DFT results

Compound & Symmetry & Case & Theory & Remark & Result & observed \\
\hline
rhombohedral ScAsO3 & R3m & - & HSE06 & - & calculated band gap Eg 5.69 eV & - \\
tetragonal ordered InSb0.5P0.5 & I-42d & - & HSE06 & - & HSE06 hole complexity factor 0.9; HSE06 hole effective mass along the lightest direction 0.24 m_0; maximum effective mass of holes over all directions with the HSE06 hybrid functional 0.45 m_0; HSE06 minimum direct VB1–VB2 splitting near the VBM 0.08 eV; assured p-type complexity factor at the HSE06 level 0.9; assured hole density-of-states effective mass (HSE06) 0.33 m_0 & - \\
monoclinic ordered Mg0.25Zn0.75O & Cm & gap: HSE06, wavelength: 589, thickness: 500 & an independent-particle absorption spectrum (r2SCAN, shifted to HSE06's gap) & - & calculated absorption onset relative to the band gap 0.03 eV; refractive index at 589 nm 1.90; Δn at 589 nm 0.011 & - \\
Cd3In2Te6 & R3 & - & HSE06 & - & calculated band gap Eg 1.42 eV & Cd3In2Te6 (phase not stated): band gap 1.3 eV (single crystal) \\
monoclinic magnesium niobium nitride (Mg2NbN3) & P2_1/c & - & G0W0 from r2SCAN (with r2SCAN's spin-orbit coupling added) & - & calculated Eg^dir (G0W0+SOC) 2.52 eV; calculated energy difference between the lowest direct and fundamental quasiparticle gaps (G₀W₀ including spin–orbit coupling) 0.08 eV & - \\
monoclinic indium selenide (In6Se7) & P2_1/m & - & r2SCAN & - & heat of formation -0.65 eV per atom & - \\
orthorhombic strontium calcium ruthenium oxide (SrCaRu2O6) & Pmc2_1 & - & r2SCAN & - & modulus of elasticity in shear 82 GPa; elastic modulus (E) 215 GPa & - \\
rhombohedral CaCN2 & R-3m & - & HSE06 & - & calculated band gap Eg 4.87 eV & - \\
Y2PtSi & Amm2 & - & r2SCAN & - & heat of formation -1.12 eV per atom & - \\
Mg15ZrSi16O48 & Cmm2 & - & r2SCAN & - & volume 8.3 A^3/atom & - \\
Cu16In7VO32 & C2 & - & r2SCAN+U & - & volume 10.2 A^3/atom & - \\
D8m Cr5Si3(112) slab & - & - & r2SCAN & - & surface energy σ 1.93 J/m² & - \\
hexagonal intermetallic ScNiSn(11-22) slab & P-62c & spin-unpolarized & r2SCAN & - & surface energy σ 1.23 J/m² & - \\
TaTe3 & Cmcm & - & vdW-DF-cx & - & heat of formation -0.30 eV per atom & - \\
Cd4TeSe3 & I-42m & - & derived from a search for surface states (r2SCAN+rVV10) & may differ on a face or cut of like energy & surface-to-bulk band gap ratio (semilocal DFT) 97 % & - \\
La3Ni2B2N3 & I4/mmm & (112) surface, no spin & r2SCAN & - & work function Φ 2.32 eV & - \\
Fe5SiB2 & I4/mcm & - & r2SCAN & - & calculated density 6.94 g/cm^3; E_hull (compound itself excluded from the hull) -3 meV atom⁻¹; atomization energy per atom 5.31 eV per atom; electronic DOS g(EF) 0.52 per eV per atom & - \\
AlZr4N3 & P63/mmc & (10-10) surface & r2SCAN & on (10−10), next to Zr & Ea(H2* dissociation, r2SCAN) 0.11 eV; ETS(H2 dissociation, r²SCAN) -0.13 eV & - \\
LiAg7Cr8Zr8S32 & Fmm2 & - & HSE06 & - & calculated band gap Eg 1.46 eV & - \\
tetragonal In2GeTe4 & I-4 & - & HSEsol & - & calculated min. direct gap 1.69 eV; calculated density 5.43 g/cm^3; E_hull (compound itself excluded from the hull) 106 meV atom⁻¹ & - \\
tetragonal intermetallic LiCoSn4 & I4/mcm & - & PBEsol & - & volume 19.6 A^3/atom & - \\
triclinic intermetallic Co13Ir2 & P-1 & - & r2SCAN & - & bulk modulus 215 GPa & - \\
tetragonal rubidium magnesium chloride (Rb3Mg2Cl7) & I4/mmm & - & r2SCAN+rVV10 & - & bulk modulus 30 GPa & - \\
rhombohedral thallium scandium fluoride (TlScF6) & R-3 & - & r2SCAN+rVV10, averaged at 300 K & - & average hole effective mass 8.63 m_0 & - \\